First-principles data

Within MACE-MPA-0 (machine-learned potential), a neutral silicon vacancy (site 2 of 15) in ordered Sn0.0625Si0.9375 (space group #156) (64-atom cell, Sn-rich) (remark: doubtful) is found to have a defect formation energy of 0.3 eV.

Within r²SCAN+D3(BJ), a neutral tellurium vacancy (site 2 of 5) in ordered Sb2Se0.5Te2.5 (space group #8) (30-atom cell, from the pure elements) is found to have a defect formation energy of 1.6 eV.

Neutral gallium on the hafnium site in HfZnGa6 (space group #123) (32-atom cell, from the pure elements) was studied in GGA-PBEsol, where its defect formation energy equals 2.1 eV.

Neutral zirconium on the copper site in Zr3CuAl3Si2 (space group #157) (54-atom cell, from the pure elements) was studied in GGA-PBEsol, where its defect formation energy equals 3.3 eV.